## electron-induced cleavage of a free Mg(SH)2 molecule into neutral Mg(SH), the SH⁺ fragment ion and 2 outgoing electrons
CCSD(T)//ωB97X-D3(BJ) results
remark: not checked against measurements
thermochemical threshold at 0 K: 13.93 eV

## gas-phase reaction e + MoO2Cl(NH2) → MoOCl(NH2) + O⁺ + 2e
B2GP-PLYP-D3(BJ)//ωB97X-D3(BJ) results
remark: not checked against measurements; a ground state's spin is unsure
thermochemical threshold at 0 K: 20.42 eV

## the gas-phase dissociative electron attachment e⁻ + Se(OEt)2 → Se(OEt)⁻ + OEt
r2SCAN-D4//ωB97X-D3(BJ) results
remark: not checked against measurements; a structure keeps a stray imaginary mode
thermochemical threshold at 0 K: 0.46 eV

## gas-phase dissociative ionization e⁻ + IrCp(CO)(NCMe) → IrCp(CO)⁺ + MeCN + 2 e⁻, NCMe: acetonitrile
ωB97M-V//ωB97X-D3(BJ) results
remark: not checked against measurements
thermochemical threshold at 0 K: 8.45 eV